Calculated properties

crystal & case & method & remark & ⁶⁷Zn NQCC (C_Q) [MHz] \\
\hline
amorphous oxide with a metal composition of In:Ga:Zn = 1:1:4 & Zn atom (bonded to 4 O; 2.74 Å from the defect) at interstitial H (charge -1; as a hydroxyl; nearest metals Ga at 2.5 Å, Zn at 2.6 Å, Zn at 2.6 Å, In at 2.6 Å and Zn at 2.7 Å) & LAK on r²SCAN geometries & such values missed their lab check; a learned potential made the glass; it may ionize in a larger cell; metals trap two of the electrons, and in HSE06 such forms are almost never as stable as charge +1 & -15.0 \\